At the r²SCAN+rVV10 level, Re-doped 2H-MoS2 (P63/mmc) with 4.17% of Mo sites substituted (7.7×10²⁰ cm⁻³) (bulk layered crystal, periodic array of neutral dopants, at the undoped r2SCAN+rVV10 lattice, site symmetry -6m2) (remark: not checked against measurements) shows a mean NN distance dNN of Re of 2.386 angstrom, an off-site displacement of the rhenium atom of 0.00 angstrom and an avg. NN bond length of the replaced host atom (undoped) of 2.405 angstrom.